Simulation summary

compound; space group; system; functional; remark; result
Si–H bond-breaking reaction of the model silicon cluster Si(SiH3)2(OH)-H with water in the aqueous phase; -; associative route in pure H₂O, 3 explicit waters in addition to the reactants; DLPNO-CCSD(T)/CBS//B3LYP-D4 plus ωB97M-V/SMD solvation; this method missed its lab check; "effective activation Gibbs energy at 25 °C (maximum rise above the lowest preceding minimum, reactants included) 111.6 kJ mol⁻¹; log10 of the Eyring rate constant per bond (s⁻¹) in pure water at 25 °C -6.8"
monoclinic ZrO2; P21/c; N on O's site, charge 0, spin 1/2, on the O site with 3 Zr at a mean 2.09 Å, about C1 symmetry, nucleus: O with 3 Zr at 2.05 to 2.15 Å, 2.83 Å from the atom with the most spin; PBEsol on HSE06 geometries; this charge is never the stable one; "¹⁷O A_iso -4.44 MHz; ¹⁷O dipolar hyperfine coupling T (A∥ = a_iso + 2T) -6.00 MHz; ∫(ρ↑ − ρ↓) dV over the atom's Voronoi cell 0.038 electrons"
cyclo[CH(SiH3)CHCHCHCH] adsorbed on Sc/Si-terminated ScSi(010) (axes c < a < b); -; -; rev-vdW-DF2; "this method missed its lab check on binding energies; the program warned about an electronic state"; "ΔG_ads (harmonic approximation, 200 °C, 10 Pa) -0.84 eV; ΔG_ads (harmonic approximation, 300 °C, 10 Pa) -0.55 eV; ΔG_ads (harmonic approximation, 400 °C, 10 Pa) -0.27 eV"
CH3CO* + O* → CH2CO* + OH* on Co(0001); -; -; harmonic transition-state theory on rev-vdW-DF2; this method missed its lab check on barriers; "log10 k_fwd (s⁻¹ per site, unit coverages) at 200 °C 1.4; log10 k_fwd (s⁻¹ per site, unit coverages) at 300 °C 3.4; log10 k_fwd (s⁻¹ per site, unit coverages) at 400 °C 4.8; base-10 logarithm of the per-site reverse rate constant in s⁻¹ at 300 °C and unit coverages 7.0"
InGaZnO4 in the amorphous phase; -; "O atom (bonded to 2 In and 1 Zn; 3.59 Å from the defect) at an O vacancy holding one H (charge -1; as H on metal; the missing O was bonded to 1 In, 2 Ga and 1 Zn; nearest metals Ga at 1.8 Å, Ga at 2.1 Å, In at 2.3 Å, Zn at 2.4 Å and In at 3.7 Å)"; LAK on r²SCAN geometries; "such values missed their lab check; a learned potential made the glass; metals trap two of the electrons, and in HSE06 such forms are almost never as stable as charge +1"; ¹⁷O quadrupole coupling constant (C_Q) 4.38 MHz
gaseous VCl3(NCO); -; name: trichloro(isocyanato)vanadium; ωB97X-D3(BJ); -; "ZPE correction 0.482 eV; min. harmonic vib. freq. 30 1/cm; highest ν_harm 2316 1/cm"
wurtzite-type AlN with magnesium substituted on 16.7% and tantalum on 8.33% of the cation sites; -; -1% biaxially strained (0001) film, disorder represented by a single Al36Mg8Ta4N48 SQS, concerted polarization flip through the flat-layered hexagonal structure; HSE06 on r²SCAN+rVV10 geometries; not checked against measurements; energy barrier for polarization reversal 393.3 meV per formula unit
beta-gallium oxide; -; H interstitial adjacent to a substitutional S impurity at the O site, charge +1, at a 3-fold site of O, C1 symmetry, local vibrational mode: the 2nd highest of 2, a bend or wag of H across its bond to O; RPBE at r²SCAN's lattice; the structure may be metastable in r2SCAN; harm. freq. 987 1/cm
4H-silicon carbide; -; C vacancy adjacent to a substitutional B impurity at the C site, 4H polytype, charge 0, spin 1/2, on the quasi-cubic site of C and the quasi-cubic site of C, about C1 symmetry, nucleus: B with 4 Si at 1.92 to 1.96 Å, part of the defect, 3.53 Å from the atom with the most spin; HSE06 hybrid DFT; -; "¹¹B quadrupolar coupling constant CQ 0.76 MHz; nuclear quadrupole coupling asymmetry η 0.37; ∫(ρ↑ − ρ↓) dV over the atom's Voronoi cell 0.003 electrons; p-projected spin magnetization within the atom's PAW sphere 0.002 electrons"
polar orthorhombic (Pca21) ZrO2 with Gd on 6.25% of the cation sites and compensating vacancies on 1.56% of the O sites; -; stress-free, one quasi-random Zr30Gd2O63 cell, uniform polarization reversal with oxygen crossing the cation planes, through Pbcm; DFT (PBEsol); not checked against measurements; "energy barrier for polarization reversal 146.6 meV per formula unit; end-point energy difference of the switching path (final minus initial) at fixed dopant arrangement 14.8 meV per formula unit; spontaneous polarization Ps (half the switched charge along c) 67.4 μC/cm²"
Al replacing Sc at the coincidence heterointerface of Al3Sc(111) and the Ti-terminated (111) face of TiN; -; antisite areal density 1/0.87 nm⁻², 1:4 coincidence-site supercell, twisted by 0°, with -3.4% and -3.4% strain on TiN; DFT (PBEsol); "not checked against measurements; an idealized interface, with no sites tried inside the TiN"; lowest segregation energy, referenced to a substitutional site in bulk Al3Sc (negative values favour segregation) -1.50 eV
manganese replacing one host atom in the outermost plane of the molybdenum (110) surface; -; -; BEEF-vdW on rescaled rev-vdW-DF2 geometries; the same calculation in rev-vdW-DF2 missed its lab check on pure metals; "substitution energy relative to an isolated Mn atom and bulk Mo -3.41 eV; solute segregation energy (zero at the corresponding site 4.4 Å deep, negative where this site is more stable) -0.53 eV"
C at a subsurface interstitial site of Rh(110); -; 1.6 C atoms/nm², lowest-energy site within 2.15 Å below the surface; r²SCAN+rVV10 on rescaled rev-vdW-DF2 geometries; the same calculation in rev-vdW-DF2 missed its lab check on pure metals; "carbon absorption energy from CH4 gas with release of 2 H2 to the gas phase (positive = endothermic) 1.89 eV; energy relative to the C adatom 0.67 eV"
shorted PbTiO3 FeCAP (P4mm phase, (001) orientation) with RuO2-terminated SrRuO3(001) on both sides; -; abrupt interfaces, cubic perovskite SrRuO3 strained to match a single-domain, PbO-terminated film of 17 cation planes, biaxial film strain -2%, planes numbered from the film face carrying negative bound charge; r²SCAN+rVV10; not checked against measurements; "cation ⟨q_Bader⟩ in cation layer 7 1.43 e; cation ⟨q_Bader⟩ in cation layer 8 2.28 e; cation ⟨q_Bader⟩ in cation layer 9 1.43 e; cation ⟨q_Bader⟩ in cation layer 10 2.28 e; cation ⟨q_Bader⟩ in cation layer 11 1.43 e; cation ⟨q_Bader⟩ in cation layer 12 2.28 e"
Ga-substituted h-BN monolayer with an adjacent V_N, Ga on the B sublattice, free-standing; -; -; r²SCAN+rVV10; -; most stable charge state for EF at midgap 0.00 e
α-cristobalite SiO2(101) with a single-silanol density of 4.9 nm⁻²; -; loss peak (mostly the O-H stretch of weakly hydrogen-bonded OH bonded to Si) in the infrared difference spectrum (after less before, reacting groups only, field normal to the surface, 20 cm-1 line width) of the step O-H* + Mo(NtBu)2(NMe2)2 → O-Mo(NtBu)2(NMe2)* + HNMe2, in-plane cell area of 1.6 nm²; r²SCAN+rVV10; "such values missed their lab check in r2SCAN+rVV10; the product may have lower forms"; harm. freq. 3697 1/cm
lone K atom on a substrate-free h-BN monolayer having a single vacancy at an N site; -; at its adsorption site for approach from above; r²SCAN+rVV10; this method missed its lab check; z − z_mid, with z_mid the mid-plane of the sheet 2.64 Å
magnesium interstitial in amorphous In2O3; -; q = +2, mean over supercells; DD-PBE0 on r²SCAN geometries; "not checked against measurements; a learned potential made the glass"; barrier for 10 Å migration out of its deepest site 2.00 eV
(100) face of bare copper; -; ordered monolayer of the thiol C12H23F3S (R-SH → RS* + ½ H2, R = 12,12,12-trifluorododecyl), 3.94 × 10¹⁴ molecules/cm², 1 per cell; rev-vdW-DF2; "this kind of calculation missed its lab check; without the metal adatoms that real thiolates bind; such changes were mostly too negative"; overlayer-induced change in work function ΔW -0.37 eV
Y2MgGe2; P4/mbm; relaxed using the r2SCAN functional; LAK; -; "areal ballistic conductance for transport normal to the (001) plane 0.262 ×10¹⁵ S/m²; areal ballistic conductance for transport normal to the (100) plane 0.176 ×10¹⁵ S/m²; areal ballistic conductance for transport normal to the (110) plane 0.166 ×10¹⁵ S/m²; areal ballistic conductance for transport normal to the (101) plane 0.253 ×10¹⁵ S/m²; areal ballistic conductance for transport normal to the (111) plane 0.243 ×10¹⁵ S/m²"
amorphous Al2O3 with 7.2 OH per nm²; -; O atom (bonded to Mo) of intact adsorbed MoOCl4, coverage 0.90 per nm²; HSE06 ΔSCF on r²SCAN+rVV10 geometries; "not checked against measurements; one small patch, and a learned potential made the glass; the surface is metastable, as it has a lower form; less sure, as electrons probably drifted into a level that the hole pulls down"; O 1s binding energy minus that of O bonded to Mo in gaseous MoOCl4 -1.99 eV
amorphous 2:1:2 indium-gallium-zinc oxide; -; O atom (bonded to 3 In at 2.08 to 2.11 Å), pristine, quenched model 2; LAK on r²SCAN geometries; "such values missed their lab check; a learned potential made the glass; the sign means little, as η is near 1"; ¹⁷O quadrupole coupling constant (C_Q) -3.52 MHz
gas-phase unimolecular decomposition of the CF3OCH3 cation to CH3OCF2 + F⁺; -; parent molecule: methyl trifluoromethyl ether; ωB97M-V//ωB97X-D3(BJ); not checked against measurements; E_diss at 0 K 11.60 eV
gaseous Sc(OH)⁺; -; doublet, cation of: hydroxoscandium; ωB97X-D3(BJ); -; ZPE correction 0.348 eV